Calculated properties

With r2SCAN meta-GGA, we obtain for FrOsF6 [R-3m] (remark: doubtful: two programs disagree under PBEsol) an average electron effective mass of 5.91 m0.
Calculations on MgCdZn3Se5 [R3m] with BLYP yield an average electron effective mass of 0.09 m0.
With r2SCAN meta-GGA, we obtain for Na3VO8 [I-42m] an average electron effective mass of 3.01 m0.
Calculations on Ba2GeS2Se2 [P21/m] with DFT (PBEsol) yield an average electron effective mass of 0.44 m0.
With r2SCAN meta-GGA, we obtain for RbNaCdSnCl6 [R3] an average electron effective mass of 0.53 m0.
With BEEF-vdW, we obtain for Cu2MnZrTe4 [Fmm2] an average electron effective mass of 0.51 m0.
With r2SCAN meta-GGA, we obtain for Ca6GeO8 [Fm-3m] an average electron effective mass of 0.42 m0.
With DFT (PBEsol), we obtain for CsInSe2 [I-4m2] an average electron effective mass of 0.17 m0.